First-principles data

With rev-vdW-DF2//r2SCAN+rVV10, we obtain for the reaction HfCl3* + F* + SiCl4(g) → HfCl4* + SiFCl3(g) at a top Hf atom (originally bonded to 6 F; already out on the surface, 6.3 Å from its lattice site) on fluorine-terminated m-HfO2(-111) with a F surface density of 18.3 nm⁻² (with surface reconstruction, 1.31 nm² surface cell) (remark: not checked against measurements; a state may be metastable; includes a rearrangement of the surface; the surface has many rebuilt forms, and lower ones may exist; the surface is metastable, as it has a lower form) an energy change on ligand uptake of 0.10 eV.

Calculations on the reaction Al(acac)* + F* + Sn(acac)2(g) → Al(acac)2* + SnF(acac)(g) at a top Al atom (originally bonded to 6 F) on six-coordinate site of α-AlF3(01-12) (surface area of 1.92 nm² per cell) with r2SCAN+rVV10 (remark: not checked against measurements; a state may be metastable) yield an energy change on ligand uptake of -0.32 eV.